DFT results

Y2Ir12Si7 (P-3); DFT-r2SCAN; CIELAB lightness L*: 78; a*: 0.00; CIE b*: 3; CIELAB chroma C*: 3
Cs₂AgHCl₆ (P4₂/mnm); r2SCAN+rVV10; distance to the convex hull: 32 meV/atom; cohesive energy of the solid: 2.81 eV per atom; calculated density: 3.52 g/cm³